Simulation summary

| Crystal | Space group | Case | Theory | Remark | Electron affinity [eV] |
|---|---|---|---|---|---|
| SrTeO4 | - | (100) film, about 8 Å thick, with Se for the outermost O | DFT (r2SCAN) | - | 4.74 |
| HfFe2F8 | I-42m, No. 121 | (110)-oriented surface, 3.5 Å film | SOGGA | doubtful: the run may have ended in a false, metastable or unconverged electronic or spin state | 5.89 |
| ZnBeS2 | Pmc2_1, No. 26 | (010)-oriented surface, 12.5 Å film | hybrid DFT (HSE06) | - | 2.38 |
| ordered Sn0.6Ge0.4S0.4Se1.6 | Cm, No. 8 | atomically thin sheet, 2 layers | HSE06+D3 | doubtful | 5.40 |
| Hf2CSe | R3m, No. 160 | (11-20)-oriented surface, 5.1 Å film | hybrid DFT (HSE06) | - | 3.52 |
| IrAsTe | - | (010)-oriented slab, about 12 Å thick, with Se for the outermost Te | optB86b-vdW | - | 4.77 |
| Ca2AgAuAs2 | P-6m2 | (11-20) surface, 6.6 Å film | HSE12s | doubtful: this k-mesh is coarse for a metal | 4.05 |
| K2RbH2F | I4/mmm, No. 139 | (001)-oriented surface, 8.4 Å film | hybrid DFT (HSE06) | - | 0.71 |